Calculated properties

Within r2SCAN+rVV10//rev-vdW-DF2, *AlH$_3$Cl + *NiCl → *AlH$_2$Cl + *NiHCl on the mixed Al/Ni-terminated NiAl(110) surface (remark: this method puts whole depositions too far uphill) is found to have a reaction energy at infinite separation of the adsorbed species of -0.26 eV.

Within ωB97M-V//r2SCAN+rVV10, the reaction Ru(tmm)(CO)3 → Ru(tmm)(CO)2* + CO (Ru(tmm)(CO)3 = tricarbonyl(trimethylenemethane)ruthenium) at a full inhibitor layer of (dimethylamino)trimethylsilane (bound by SiMe3(NMe2) + H* → SiC3H9* + C2H7N; 2.7 per nm²) on a-Al$_2$O$_3$ (7.2 OH/nm²) (lateral cell area: 1.11 nm²) (remark: not checked against measurements; one patch of a glass that a learned potential made; the slab has a lower form) is found to have a reaction energy including product desorption, relative to the separated reactants of 1.63 eV.

Within r2SCAN+rVV10, the reaction O-H* + MoCp2H2 → O-MoH2(C5H5)* + CpH (with that O pulled off the surface; MoCp2H2 = bis(cyclopentadienyl)dihydridomolybdenum) on Cu native-oxide surrogate, Cu$_2$O(100) with 5.6 bridging OH per square nanometer (lateral cell area: 1.43 nm²) (remark: not checked against measurements; other bonds change too) is found to have an adsorbed-product state energy with respect to the isolated reactants of -0.12 eV, a reaction energy including product desorption, relative to the separated reactants of 0.08 eV and a product desorption energy of 0.20 eV.

Within rev-vdW-DF2//r2SCAN+rVV10, the etch step (*Si)2SiF2 + HF(g) → (*Si)SiF3 + *SiH (HF breaking the Si-Si back bond; once the site has reacted with 1 F2) on Si(111):F with one F per top Si (lateral cell area of 1.15 nm²) (remark: not checked against measurements; an adsorbed atom starts beneath the surface; other bonds change too) is found to have an E(product) − E(separated reactants) of -1.03 eV.